First-principles data

* FeNiB2 (Pmn21), (100) surface, 7.7 Å film: DFT-LDA (remark: doubtful) DOS within ~0.2 eV of EF 0.558 states/eV per atom
* (100) Cu₂NbTi surface (P2/m), t_film = 4.8 Å: DFT (r2SCAN) DOS within ~0.2 eV of EF 1.235 states/eV per atom
* (100) ThCr2Si2-type Ir₂YSi₂ surface, t_film = 8.0 Å: DFT (r2SCAN) (remark: doubtful) DOS within ~0.2 eV of EF 0.580 states/eV per atom
* (010) WNb surface (Cmme), t_film = 9.1 Å: DFT-LDA DOS within ~0.2 eV of EF 0.944 states/eV per atom